{"compound": "MgZnSe2", "space_group": "Pmn2_1", "system": "(100) slab, d_slab = 4.1 Å", "method": "DFT-LDA", "remark": "doubtful: it includes the strain energy of another functional's geometry", "surface energy σ [J/m2]": 0.45}
{"compound": "α-zirconium monosilicide", "system": "(110) slab, d_slab = 9.9 Å", "method": "DFT (r2SCAN)", "surface energy σ [J/m2]": 1.87}
{"compound": "YSc2Ir3", "space_group": "P4/mmm", "system": "(110) surface, 4.6 Å film", "method": "hybrid DFT (HSE06)", "remark": "doubtful: it includes the strain energy of another functional's geometry", "surface energy σ [J/m2]": 1.66}
{"compound": "BaAgSi", "space_group": "P63/mmc", "system": "(11-20) surface, 4.4 Å film", "method": "PET-OMAD-S (machine-learned potential)", "surface energy σ [J/m2]": 0.76}
{"compound": "Co2ZrGe2", "space_group": "I4/mmm", "system": "(100) slab, d_slab = 7.5 Å", "method": "HISS+SOC", "remark": "doubtful: it includes the strain energy of another functional's geometry", "surface energy σ [J/m2]": 2.40}
{"compound": "CaLaCuTe3", "space_group": "P2_1/m", "system": "(010) slab, d_slab = 6.4 Å", "method": "DFT-LDA", "remark": "doubtful: it includes the strain energy of another functional's geometry", "surface energy σ [J/m2]": 0.76}
{"compound": "NbSn", "space_group": "Cmcm", "system": "(001) slab, d_slab = 11.1 Å", "method": "optB88-vdW", "remark": "doubtful: it includes the strain energy of another functional's geometry", "surface energy σ [J/m2]": 1.88}
{"compound": "Sc2AgGa2", "space_group": "P4/mbm", "system": "(100) slab, d_slab = 6.7 Å", "method": "MACE-MPA-0 (machine-learned potential)", "surface energy σ [J/m2]": 1.38}
{"compound": "tristrontium dibismuthide", "space_group": "R-3c", "system": "(10-11) slab, d_slab = 10.4 Å", "method": "SCAN+rVV10", "remark": "doubtful: it includes the strain energy of another functional's geometry", "surface energy σ [J/m2]": 0.56}
{"compound": "TaRhSi", "space_group": "Pnma", "system": "(100) slab, d_slab = 9.5 Å", "method": "r2SCAN+D3(BJ)", "surface energy σ [J/m2]": 3.66}
{"compound": "LiZrRhSn", "space_group": "F-43m", "system": "(110) surface, 4.5 Å film", "method": "optB88-vdW", "remark": "doubtful: it includes the strain energy of another functional's geometry", "surface energy σ [J/m2]": 1.48}
{"compound": "YLF (YLF)", "system": "(001) slab, d_slab = 13.3 Å", "method": "DFT (PBEsol)", "surface energy σ [J/m2]": 0.71}
{"compound": "Cu2Sn3", "space_group": "R-3c", "system": "(0001) slab, d_slab = 5.2 Å", "method": "HISS", "remark": "doubtful: it includes the strain energy of another functional's geometry", "surface energy σ [J/m2]": 0.66}
{"compound": "Mg4PdZn2", "space_group": "R-3m", "system": "(0001) surface, 14.4 Å film", "method": "DFT (r2SCAN)", "surface energy σ [J/m2]": 0.78}
{"compound": "CrMoCN", "space_group": "P3m1", "system": "(11-20) slab, d_slab = 5.6 Å", "method": "DFT-LDA", "remark": "doubtful: it includes the strain energy of another functional's geometry", "surface energy σ [J/m2]": 2.91}
{"compound": "Sc2InN", "space_group": "Cmcm", "system": "(001) surface, 11.2 Å film", "method": "DFT (PBEsol)", "surface energy σ [J/m2]": 1.14}
{"compound": "Y5PdAl4", "space_group": "P4/mmm", "system": "(110) surface, 7.5 Å film", "method": "PET-MAD-S 1.6 (machine-learned potential)", "surface energy σ [J/m2]": 1.19}
{"compound": "Y2Rh2Zn", "space_group": "C2/c", "system": "(010) surface, 5.3 Å film", "method": "hybrid DFT (HSE06)", "remark": "doubtful: it includes the strain energy of another functional's geometry", "surface energy σ [J/m2]": 1.35}
{"compound": "ScPd2Ga", "space_group": "P6_3/mmc", "system": "(10-10) slab, d_slab = 3.7 Å", "method": "PET-OMat-S (machine-learned potential)", "surface energy σ [J/m2]": 1.56}
{"compound": "CsIrS2", "space_group": "P6_3/mmc", "system": "(11-20) slab, d_slab = 3.8 Å", "method": "DFT (PBEsol)", "surface energy σ [J/m2]": 0.52}
{"compound": "Ta5RhPt4", "space_group": "P4/mmm", "system": "(101) surface, 8.3 Å film", "method": "MACE-MPA-0 (machine-learned potential)", "surface energy σ [J/m2]": 2.49}
{"compound": "Fe2PtNi", "space_group": "R-3m", "system": "(11-20) slab, d_slab = 6.5 Å", "method": "MACE-MPA-0 (machine-learned potential)", "surface energy σ [J/m2]": 2.03}
{"compound": "Nb2W8Mo", "space_group": "C2/m", "system": "(001) slab, d_slab = 13.7 Å", "method": "rev-vdW-DF2", "remark": "doubtful: it includes the strain energy of another functional's geometry", "surface energy σ [J/m2]": 3.88}
{"compound": "L12 Pt3Sn", "space_group": "Pm-3m", "system": "(311) surface, 3.6 Å film", "method": "vdW-DF2", "remark": "doubtful: it includes the strain energy of another functional's geometry", "surface energy σ [J/m2]": 0.84}